hydroxylated monoclinic ZrO2(-111), with 4.5 bridging OH per nm², Zr atom (in C9H17N2Zr; bonded to 2 N and 5 C, and to 2 O of the surface) of the adsorbed product of the step O-H* + ZrCp(NMe2)3 → O-Zr(C5H5)(NMe2)2* + HNMe2, coverage 0.75 per nm² by r2SCAN ΔSCF on r2SCAN+rVV10 geometries (remark: not checked against measurements; the product may have lower forms; less sure for a transition metal in a compound) → core-level Zr 3d5/2 binding-energy shift (relative to Zr bonded to 3 N and 5 C in gaseous ZrCp(NMe2)3) 0.22 eV, initial-state part of the Zr 3d5/2 shift (relative to Zr bonded to 3 N and 5 C in gaseous ZrCp(NMe2)3) 1.14 eV, final-state (screening) part of the Zr 3d5/2 shift (relative to Zr bonded to 3 N and 5 C in gaseous ZrCp(NMe2)3) -0.92 eV